According to transition-state theory on optB88-vdW//r2SCAN+rVV10, the reaction O-H* + ZrCl4 → O-ZrCl3* + HCl at a full inhibitor layer of (dimethylamino)trimethylsilane (bound by SiMe3(NMe2) + H* → SiC3H9* + C2H7N; 2.5 per nm²) on amorphous HfO2 with 6.7 OH per nm² (1.19 nm² cell, gas at 10 Pa) (remark: not checked against measurements; one patch of a glass that a learned potential made; with estimated vibrations) has an Arrhenius activation energy for reaction from the adsorbed state (250 °C) of 0.82 eV, a log10 of the first-order rate constant for reaction of the adsorbed species, in s⁻¹, at 250 °C of 5.2, a log10 of the backward rate constant (s⁻¹) at 250 °C of 10.1 and a log10 of the reaction probability at 250 °C of -3.1.
According to transition-state theory on optB88-vdW//r2SCAN+rVV10, the reaction Mo(CO)6 → Mo(CO)5* + CO* at a full inhibitor layer of 1-hexyne (bound by BuCCH → C6H9* + ½ H2; 5.6 per nm²) on bare TiN(100) slab (1.78 nm² slab cell, gas phase at 10 Pa) (remark: not checked against measurements; from a constrained structure, not a true saddle; its electronic state is in doubt; the inhibitors move aside, over an unknown barrier; with estimated vibrations) has an Arrhenius activation energy for reaction from the adsorbed state (250 °C) of 4.19 eV and a log10 of the first-order rate constant for reaction of the adsorbed species, in s⁻¹, at 250 °C of -29.8.